| Crystal | Case | Method | Remark | Result |
|---|---|---|---|---|
| freestanding ZrO2 membrane with (011) faces and 8 cation layers, derived from the polar oIII polymorph (Pca2_1) | c as the polar axis, biaxial strain of -3%, OH⁻/H⁺ adsorbed on the positive/negative polar surfaces, 1 each per 36 Å² | HSE06 on r²SCAN+rVV10 geometries | not checked against measurements; the bare film is only metastable; it may have no barrier to the lower form; only metastable | energy change from the bare film (per pair of charges put on the faces, taking up H2O, negative if favorable) -4.042 eV |
| substrate-free Hf0.5Zr0.5O2 film 6 cation layers thick, cut parallel to the (110) plane of the tetragonal P42/nmc crystal | planes indexed in a 3.6 × 3.6 × 5.2 Å lattice, alternating hafnium and zirconium planes, oxygen adatoms bound as peroxide at 2 per 26 Å² on each face | r²SCAN+rVV10 | not checked against measurements; the bare film is only metastable; it may have no barrier to the lower form; only metastable | energy change from the bare film (per O added as a peroxide, taking up O2, negative if favorable) -0.174 eV; change in ionisation energy from the bare film (from the bulk band edge, mean of both faces) 0.31 eV |